First-principles data

| crystal | space group | expt. | theory | result |
|---|---|---|---|---|
| MnPd3Au2 | #65 | - | DFT (r2SCAN) | plasma frequency 5.46 eV; rms Fermi velocity 7.34 ×10⁵ m/s; resistivity times mean free path 13.6 ×10⁻¹⁶ Ω m²; lowest plasma frequency 5.20 eV; highest plasma frequency 5.73 eV; resistivity times mean free path along best axis 12.2 ×10⁻¹⁶ Ω m² |
| Li6PaO6 | R-3m | - | DFT (r2SCAN) | states at Fermi level with spin-orbit coupling 0.29 per eV per atom |
| TmTi2Ga4 | I4/mmm | - | DFT (r2SCAN) | nearest neighbours (Ga–Ga) 2.59 Å; nearest neighbours (Ti–Ti) 2.76 Å; nearest neighbours (Tm–Ga) 2.86 Å |
| La6Mg4Pd13 | #229 | - | DFT (r2SCAN) | absorption of a small sphere in water (400 to 700 nm) 18 μm²/μm³; absorption of a small sphere in water (700 to 1350 nm) 6.0 μm²/μm³ |
| columbite CoNb2O6 | - | - | r2SCAN+U shifted to the HSE06 gap | onset of direct absorption at 1 per μm 3.86 eV; computed onset above band gap 0.22 eV; onset of direct absorption at 10 per μm 4.27 eV; direct absorption at 589 nm 0.00 per μm; efficiency of an ideal solar cell 0.5 μm thick by direct absorption 0.3 % |
| SrAs2 | #11 | - | r2SCAN+rVV10 | states at the Fermi level 0.050 per eV per atom |
| ordered YPt2Ga1.5Al0.5 | #115 | - | DFT (r2SCAN) | electrons per atom (filled shells, Ga 4p) 2.3; band centre from the Fermi level (filled shells, Ga 4p) -3.62 eV; electrons per atom (filled shells, Al 3p) 2.1; band centre from the Fermi level (filled shells, Al 3p) -3.79 eV |
| VGa | #123 | - | r2SCAN + spin-orbit coupling | orbital moments (spins along c, V) -0.022 μB; orbital moments (spins along a, V) -0.018 μB |
| La3Ag2N | #65 | - | DFT (r2SCAN) | electrons per atom (filled shells, N 2p) 3.9; band centre from the Fermi level (filled shells, N 2p) -3.00 eV |
| Zr3N4 | #62 | - | DFT (r2SCAN) | mean Bader charge (Zr) 2.36 e; mean Bader charge (N) -1.77 e |
| Sc6Ni18Ge11 | Immm | - | DFT (r2SCAN) | electrons per atom (filled shells, Ge 4p) 3.2; band centre from the Fermi level (filled shells, Ge 4p) -4.24 eV |
| CuNbO3 | #14 | - | DFT (r2SCAN) | electron mass (along a) 0.82 m_e; electron mass (along b) 0.99 m_e; electron mass (normal to the ab plane) 3.5 m_e |
| InAlAs2 | R3m | - | r2SCAN+rVV10 shifted to the HSE06 gap | refractive index at long wavelengths 3.07; electronic permittivity 9.45; refractive index at 589 nm 3.49; birefringence at long wavelengths 0.034; birefringence at 589 nm 0.110; onset of direct absorption at 1 per μm 1.49 eV |
| LaCrO4F | C2/m | - | DFT (r2SCAN) | mean electron effective mass 2.40 m_e |
| Ag8Ga2Sn | #44 | - | DFT (r2SCAN) | electrons per atom (filled shells, Sn 5s) 1.6; band centre from the Fermi level (filled shells, Sn 5s) -7.52 eV; electrons per atom (filled shells, Sn 5p) 3.2; band centre from the Fermi level (filled shells, Sn 5p) -3.09 eV |
| KCaInCl4 | #107 | - | r2SCAN+rVV10 shifted to the HSE06 gap | onset of direct absorption at 1 per μm 4.38 eV; computed onset above band gap 0.00 eV; onset of direct absorption at 10 per μm 4.45 eV; direct absorption at 589 nm 0.00 per μm; efficiency of an ideal solar cell 0.5 μm thick by direct absorption 0.0 % |
| ScMgIr2Ga2 | #164 | - | DFT (r2SCAN) | mean Bader charge (Sc) 1.59 e; mean Bader charge (Mg) 1.61 e; mean Bader charge (Ir) -1.81 e; mean Bader charge (Ga) 0.21 e |
| Mn2FeWO6 | P1 | - | r2SCAN+U | largest spin moment within a sphere 4.17 μB |
| GaSbF6 | #12 | - | DFT (r2SCAN) | mean electron effective mass 0.72 m_e |
| Ni8Rh2Zn | #12 | - | DFT (r2SCAN) | elastic constant (C44) 137 GPa; elastic constant (C55) 63.7 GPa; elastic constant (C66) 134 GPa; elastic constant (C15) -24.0 GPa; elastic constant (C25) 1.8 GPa; elastic constant (C35) 18.9 GPa |
| Ca5Si2O8(CO3) | #14 | refractive index 1.674 (spurrite, single crystal, at 589 nm) | r2SCAN shifted to the HSE06 gap | refractive index at 589 nm (along b) 1.67; refractive index at 589 nm (at 12° from c) 1.70; refractive index at 589 nm (at 23° from a) 1.71 |
| La2PdPt6B | #166 | - | DFT (r2SCAN) | interband ε2 (0.5 eV) 55; interband ε2 (0.75 eV) 45; interband ε2 (1 eV) 29; interband ε2 (1.25 eV) 23; interband ε2 (1.5 eV) 22; interband ε2 (2 eV) 20 |
| BaMg6Sn4 | #187 | - | DFT (r2SCAN) | mean Bader basin volume (Ba) 30.0 Å³; mean Bader basin volume (Mg) 8.6 Å³; mean Bader basin volume (Sn) 51.8 Å³ |
| MgInF3 | #221 | - | DFT (r2SCAN) | shear modulus 38.7 GPa; Young's modulus 99.7 GPa; Poisson ratio 0.29; density 4.82 g/cm³; hydrostatic bulk modulus 78.3 GPa; universal anisotropy index 0.06 |